First-principles data

According to PBEsol ΔSCF on r2SCAN+rVV10 geometries, a C atom (in C2H5; bonded to 2 H and C, and to Si of the surface) of reacted GaEt3 (split into C4H10Ga (on Ge) and C2H5 (on Si)) on bare Si0.5Ge0.5(100), with buckled dimers (p(2×2)) (coverage 0.82 per nm²) (remark: not checked against measurements; one random arrangement of the alloy; other products may be lower) has a C 1s BE shift from C bonded to 2 H, C and Ga in gaseous GaEt3 of -0.73 eV.
According to rev-vdW-DF2 on r2SCAN+rVV10 geometries, the reaction Si-O + NH3 → Si-NH2 + H-O of one molecule with one Si-O bond in amorphous TiSi2O6 (at one 1.61 Å bond picked for a low product, with the attacked Si bonded to 4 O, and the leaving O to 1 Si and 1 Ti at an angle of 159° to the bond) (remark: barely checked against measurements; a learned potential made the glass; other bonds change too; probably about 0.2 eV too low, to judge by coupled cluster on molecules; the search is unsure in glasses with a metal; the highest of 3 saddles) has an Ea (from the molecule's lowest state next to the bond) of 0.77 eV.
At the HSE06 level, La(Zr) in ordered Hf₀.₅Zr₀.₅O₂ in Pc (net spin 3 μB at charge +2 and 2 μB at charge +1) (remark: the same atoms are lower as another defect; the spin is unsure; such energies were too low in their lab check) shows a vertical emission energy for radiative electron capture at charge state +2 of 3.76 eV.
According to RPBE//rev-vdW-DF2, SiHCl₃(ads) → SiHCl₂(ads) + Cl(ads) on Si-terminated PtSi(011), axes b < a < c, at an Si precoverage of 15.8 nm⁻² (1.58 nm² cell) (remark: the search may have missed a lower arrangement of the layer; the saddle is mainly another motion than the bond's breaking) has a transition-state energy relative to the gas-phase reactant of 1.02 eV.
According to r2SCAN, the Sn(In)–Oᵢ center in bixbyite diindium trioxide (in its lowest form at each charge) (remark: not checked against measurements) has a lowest diagonal component of the elastic dipole tensor in its principal axes, for charge state -1 and a Fermi level at the valence band edge (positive if it swells the crystal) of 1.6 eV, a middle principal elastic dipole moment at charge -1, Fermi level at VBM (sign convention: positive expands the crystal) of 7.4 eV and a largest elastic dipole eigenvalue at charge -1, Fermi energy at the valence-band maximum (positive if the lattice expands) of 8.5 eV.
According to r2SCAN, Alᵢ migration in cubic scandium sesquioxide in Ia3̄ (path: the lowest for long-range travel, charge +3) (remark: not checked against measurements) has a diffusion energy barrier of 1.69 eV.
According to PBEsol, a single Ir adatom at an A step (with a square microfacet) of Ti(0001) (remark: the same calculation in r2SCAN+rVV10 missed its lab check on barriers; the adatom is metastable, as it's lower once it enters or rearranges the surface; the program warned about an electronic state) has an Ea for hopping on the upper terrace of 0.365 eV, a step-descent barrier by hopping, from the upper step edge of 0.611 eV and a step-down diffusion barrier via atomic exchange, relative to the upper-edge site of 0.370 eV.
According to PBEsol, the band of the bend of OH bonded to Si (mixed with the Si-O stretch of OH bonded to Si; the higher in wavenumber of 2 such; one mode per cell) at the reacting site after the step O-HfCl3* + HCOOH → O-HfCl2(O2CH)* + HCl (earlier: HfCl4 binds at O-H and loses Cl as HCl) on low-cristobalite SiO₂(101) (single-silanol coverage: 4.9 nm⁻²) (1.6 nm² cell) (remark: not checked against measurements; another conformer than in r2SCAN+rVV10; the product may have lower forms; rough, from few k-points) has an IR band intensity per simulation cell (sum over both field directions parallel to the surface) of 41 km/mol.